## Cu1 Ge2 In1 P4 [I4̄]
hybrid DFT (HSE06) results
calculated Eg (direct): 1.61 eV

## Br2 Ca1 Cl4 [P2/m]
hybrid DFT (HSE06) results
calculated Eg (direct): 2.48 eV

## Li4 S2 Sr1 Te1 [R3̄m]
hybrid DFT (HSE06) results
calculated Eg (direct): 3.43 eV
crystal density: 3.04 g/cm³
energy relative to competing phases: 53 meV atom⁻¹

## NaY(PO4)F [C2/m]
hybrid DFT (HSE06) results
calculated Eg (direct): 7.59 eV

## Cr1 I1 S1 [P4₂/mmc]
hybrid DFT (HSE06) results
calculated Eg (direct): 0.94 eV

## Li3HSe [P63/mmc]
hybrid DFT (HSE06) results
calculated Eg (direct): 4.71 eV

## Y2WO6 [C2/c]
hybrid DFT (HSE06) results
calculated Eg (direct): 4.14 eV

## Ba2 Mo1 O6 Sr1 [Fm3̄m]
hybrid DFT (HSE06) results
calculated Eg (direct): 3.58 eV
crystal density: 5.84 g/cm³
energy relative to competing phases: 25 meV atom⁻¹

## Bi1 Br3 Li2 Se1 [P3m1]
hybrid DFT (HSE06) results
calculated Eg (direct): 2.15 eV

## Ag2 Ba1 S2 [I4₁/amd]
hybrid DFT (HSE06) results
calculated Eg (direct): 3.20 eV

## Be1 Cs4 Sb2 [R3̄m]
hybrid DFT (HSE06) results
calculated Eg (direct): 1.92 eV

## Cu1 F4 Li1 [Cmmm]
hybrid DFT (HSE06) results
calculated Eg (direct): 3.39 eV
crystal density: 3.77 g/cm³

## palladium(II) oxychloride [I4₁/amd]
hybrid DFT (HSE06) results
calculated Eg (direct): 2.69 eV

## titanium oxysulfate [Pnma]
hybrid DFT (HSE06) results
calculated Eg (direct): 3.71 eV

## Ga1 Li1 S4 Ti1 [I4̄]
DFT (r2SCAN) results
calculated Eg (direct): 2.06 eV

## CsHfIO6 [P4122]
hybrid DFT (HSE06) results
calculated Eg (direct): 2.39 eV

## BiCuTe2 [P3m1]
DFT-PBE results
calculated Eg (direct): 0.44 eV

## Be1 I4 Na2 [Fd3̄m]
hybrid DFT (HSE06) results
calculated Eg (direct): 3.99 eV
calculated band gap including spin-orbit coupling: 3.62 eV

## ilmenite NaSbO3 [R-3]
hybrid DFT (HSE06) results
calculated Eg (direct): 4.93 eV
crystal density: 4.90 g/cm³
energy relative to competing phases: -102 meV atom⁻¹
experiment: band gap 3.6 eV (ilmenite), density 4.95 g/cm³ (brizziite, calculated from X-ray cell)

## In2AsP3O12 [P63]
hybrid DFT (HSE06) results
calculated Eg (direct): 5.53 eV

## cadmium hydroxybromide [P6₃mc]
r2SCAN+rVV10 results
calculated Eg (direct): 2.15 eV

## Ag3 Br4 Cu1 [P4̄3m]
hybrid DFT (HSE06) results
calculated Eg (direct): 2.11 eV

## rhombohedral Ba₂BiSbO₆
hybrid DFT (HSE06) results
calculated Eg (direct): 4.03 eV
calculated band gap including spin-orbit coupling: 2.63 eV
crystal density: 7.46 g/cm³
energy relative to competing phases: -10 meV atom⁻¹

## Cd2 I1 Sb3 [C2/c]
hybrid DFT (HSE06) results
calculated Eg (direct): 1.66 eV